Computed values

Compound & Space group & System & Method & Remark & Result \\
\hline
ScB5N6 & P-6m2 & on the lattice of AlB5N6 & DFT-LDA & doubtful & density of states within about 0.4 eV of the Fermi level 0.093 states/eV per atom \\
B2NSb & Amm2 & - & optB88-vdW & - & density of states within about 0.4 eV of the Fermi level 0.268 states/eV per atom \\
rhombohedral manganese iron telluride Mn$_{2}$FeTe$_{3}$ & R$\bar{3}$c, #167 & +3% biaxial strain in the (0001) plane & DFT (PBE) & - & density of states within about 0.4 eV of the Fermi level 0.898 states/eV per atom; spin polarisation near the Fermi level -35.04 %; largest spin moment on one atom 3.718 μB \\
monoclinic tungsten titanium ruthenium oxide W$_{2}$TiRuO$_{8}$ & Pm, #6 & - & r2SCAN meta-GGA & - & density of states within about 0.4 eV of the Fermi level 0.368 states/eV per atom \\
orthorhombic vanadium niobium oxide VNbO$_{4}$ & Pbcn, #60 & - & DFT (PBE) & - & density of states within about 0.4 eV of the Fermi level 0.350 states/eV per atom; spin polarisation near the Fermi level 84.28 %; largest spin moment on one atom 1.634 μB; energy relative to the Pc structure -8.17 meV/atom \\
tetragonal intermetallic Fe$_{7}$Co$_{4}$Ni$_{3}$ & P4mm, #99 & - & DFT (PBEsol) & - & density of states within about 0.4 eV of the Fermi level 1.059 states/eV per atom; spin polarisation near the Fermi level -68.08 %; largest spin moment on one atom 2.705 μB \\
trigonal barium strontium lead oxide BaSr$_{2}$Pb$_{3}$O$_{9}$ & P$\bar{3}$m1, #164 & - & DFT (PBEsol) & doubtful & density of states within about 0.4 eV of the Fermi level 0.118 states/eV per atom \\
arsenopyrite-type cobalt diantimonide & - & - & DFT-LDA & - & density of states within about 0.4 eV of the Fermi level 0.272 states/eV per atom \\